First-principles data

At the DD-RSH-CAM level, a Bi_Se center in As1 Ge1 Se1 (space group #52) shows a shortest Bi–Ge separation, defect charge -1 of 2.65 Å and an off-center displacement of Bi (charge state -1) of 0.42 Å. At the HSE06 level, Bi on S's site in Ge4Se3S (space group P-1) (an ordered alloy) shows a shortest Bi–Ge separation, defect charge +1 of 2.78 Å, an off-center displacement of Bi (charge state +1) of 0.45 Å, a shortest Bi–Ge separation, defect charge 0 of 2.76 Å, an off-center displacement of Bi (charge state 0) of 0.17 Å, a shortest Bi–Ge separation, defect charge -1 of 2.75 Å and an off-center displacement of Bi (charge state -1) of 0.26 Å.